Calculations on the gas-phase dissociative ionization e⁻ + GaMe2(NCO) → GaMe2⁺ + NCO + 2 e⁻ with r2SCAN-D4//ωB97X-D3(BJ) (remark: not checked against measurements) yield a 0 K thermochemical limit for the reaction of 10.55 eV.
Calculations on the reaction N-H* + Ru(tmm)(CO)3 → N-Ru(CO)3(tmm·H)* (Ru(tmm)(CO)3 = tricarbonyl(trimethylenemethane)ruthenium) at a full inhibitor layer of hexafluoroacetylacetone (enol) (bound by Hhfac + NH2* → C5HO2F6* + NH3; 1.7 per nm²) on amorphous Si₃N₄ with 4.3×10¹⁴ cm⁻² NH₂ and 4.3×10¹⁴ cm⁻² NH (A = 1.16 nm², P = 10 Pa) with transition-state theory on rev-vdW-DF2//r2SCAN+rVV10 (remark: not checked against measurements; from a constrained structure, not a true saddle; its edge-sharing tetrahedra may be unusually reactive; one patch of a glass that a learned potential made; the product can fall back, so it assumes a further step that takes 1 s; the slab has a lower form; with estimated vibrations) yield a lg(r_net / s⁻¹) per site, competing pathways excluded, T = 150 °C of -30.1, a lg(r_net / s⁻¹) per site, competing pathways excluded, T = 250 °C of -26.0 and a lg(r_net / s⁻¹) per site, competing pathways excluded, T = 350 °C of -24.0.
Calculations on Cu on Si's site in α-quartz SiO2 (space group P3221) (net spin 4 μB at charge +1 and 3 μB at charge 0) with HISS + one-dimensional multiphonon theory with HSE06 coupling (remark: the same atoms are lower as another defect; a lower electronic state was found; the carrier changes its orbital on the way; from an extrapolated curve; near or past the s-wave limit, so it only shows fast capture; depends on where the coupling is taken; such values missed their lab check badly, and real capture can be far faster) yield a direct nonradiative multiphonon hole capture cross section at T = 300 K, initial charge state 0 of 1.7e-14 cm².
With RPBE ΔSCF on r2SCAN+rVV10 geometries, we obtain for an F atom (in F2S, which has no bond to the surface; bonded to S; one of 2 alike) of reacted SF6 (split into F2S (with no bond to the surface) and 4 × F (on Ti)) on bare, unpassivated (100) TiN (surface coverage 0.86 nm⁻²) (remark: not checked against measurements; other products may be lower; a charge-transfer final state, so the main line may lie higher) a F 1s binding energy shift relative to F bonded to S in gas-phase SF₆ (work function of the adsorbate-free surface added) of -5.96 eV.
With CCSD(T)//ωB97X-D3(BJ), we obtain for the gas-phase dissociative electron attachment e⁻ + GeH2(vinyl) → GeH2⁻ + C2H3 (remark: not checked against measurements) a 0 K thermochemical limit for the reaction of 1.49 eV.
Calculations on N₂H₄* → NH₂NH* + H* on Cp-precovered Ru(0001) (1.3 Cp/nm²) (surface cell area 1.59 nm²) with harmonic transition-state theory on r2SCAN+rVV10//rev-vdW-DF2 (remark: the same calculation in rev-vdW-DF2 missed its lab check on clean surfaces' barriers) yield a log₁₀ of the forward rate constant kf (s⁻¹) at 200 °C of 5.4, a log₁₀ of the forward rate constant kf (s⁻¹) at 300 °C of 6.8, a log₁₀ of the forward rate constant kf (s⁻¹) at 400 °C of 7.8 and a log10 of the site-normalized backward rate constant in s⁻¹ at unit coverages, 300 °C of -1.4.
Calculations on the zinc-hydrogen pair (Zn_Al–Hᵢ) in α-alumina (space group R3̄c, No. 167) (charge 0, atom: O with 1 H at 0.99 Å, 3 Al at 1.88 to 2.11 Å and 1 Zn at 2.40 Å, 1.0 Å from the defect) with HSE06 ΔSCF on r2SCAN geometries (remark: such values missed their lab check) yield an O 1s core-electron binding energy shift (ΔCEBE) relative to the pristine lattice of 1.89 eV.
Calculations on the gas-phase dissociative ionization e⁻ + SnCl2(py) → SnCl(py) + Cl⁺ + 2 e⁻ (py: pyridine) with PBE0-D3(BJ)//ωB97X-D3(BJ) (remark: not checked against measurements) yield a 0 K thermochemical limit for the reaction of 16.99 eV.
With r²SCAN, we obtain for a single interstitial Li atom in a-La₂Si₂O₇ (charge state q = +1, arithmetic mean over cells) (remark: a learned potential made the glass) a q_Bader(Li) at the starting point of migration of 0.90 e, a total magnetic moment in the initial state of migration of 0 Bohr magnetons, a closest-atom distance from Li at the starting site for migration of 1.88 Å and a network deformation energy of the glass in the initial configuration of the diffusion hop of 0.71 eV.
With scalar-relativistic r2SCAN, we obtain for an isolated system of one neutral technetium atom and one neutral tin atom (in the lowest electronic state located) a ΔE from the lowest to the next-lowest electronic configuration found at R = 1.4 Å of 0.85 eV, a ΔE from the lowest to the next-lowest electronic configuration found at R = 1.5 Å of 0.12 eV, a ΔE from the lowest to the next-lowest electronic configuration found at R = 1.6 Å of 0.39 eV, a ΔE from the lowest to the next-lowest electronic configuration found at R = 1.8 Å of 0.28 eV and a ΔE from the lowest to the next-lowest electronic configuration found at R = 2 Å of 0.64 eV.
Calculations on Ag on Si's site next to interstitial H in diamond cubic Si (space group Fd-3m) (charge +1, spin 1/2, about C1 symmetry, nucleus: Ag with 1 H at 1.77 Å and 4 Si at 2.40 to 2.77 Å, part of the defect, 2.52 Å from the atom with the most spin) with PBEsol on HSE06 geometries yield a ∫(ρ↑ − ρ↓) dV over the atom's Voronoi cell of 0.108 electrons.
Calculations on Ag substituting for Ru in amorphous Ru₇₀Ta₃₀ (averaged over sites) with PBEsol on r2SCAN geometries (remark: not checked against measurements; a learned potential made the glass; only 2 sites gave a value; sites were chosen for an easy hop of the host's atom) yield an attractive interaction energy with a neighbouring Ru vacancy (negative if repulsive) of 0.28 eV and an energy barrier for hopping into an adjacent Ru vacancy of 0.11 eV.